Simulation summary

r²SCAN+rVV10 predicts that tetragonal La2Hf2O5Te2 [I4/mmm] has an energy above the hull (EAH) of 104 meV/atom, an atomization energy per atom of 6.93 eV/atom, a density of 7.20 g/cm^3 and a spin-orbit-corrected formation energy per atom of -3.186 eV/atom.
r2SCAN predicts that orthorhombic LiAlSnO4 [Imma] has an energy above the hull (EAH) of 57 meV/atom, an atomization energy per atom of 5.27 eV/atom, a density of 4.82 g/cm^3 and a spin-orbit-corrected formation energy per atom of -2.437 eV/atom.